{"compound": "orthorhombic SrCaSn(001)/loellingite FeAs2(010)", "method": "r2SCAN+rVV10", "work of separation (WoS) [J m⁻²]": 1.37, "shortest distance across the interface [Å]": 2.70, "interface dipole [eV]": -2.48}
{"compound": "Pt3Si on amorphous HfO2", "method": "DFT-r2SCAN", "remark": "a learned potential made the glass", "vacuum work function of the electrode cleaved from the insulator [eV]": 5.166, "unrelaxed W_sep [J m⁻²]": 1.390}
{"compound": "Y3Si5 on InGaP2(110)", "method": "r2SCAN with HSE06 band edges", "remark": "this method failed a lab check: a barrier's change between two contacts on one III–V crystal; this method failed a lab check: a barrier's change between two nitrides or other such compounds on Si or Ge", "n-type Schottky barrier [eV]": 0.50, "p-type Schottky barrier [eV]": 1.23}
{"compound": "trigonal HfSe2(0001) with an orthorhombic Ag2SO4(001) overlayer", "method": "r2SCAN+rVV10 with HSE06 band edges", "valence-band offset (Ag2SO4 minus HfSe2) [eV]": -0.79, "conduction-band offset (Ag2SO4 minus HfSe2) [eV]": 1.38}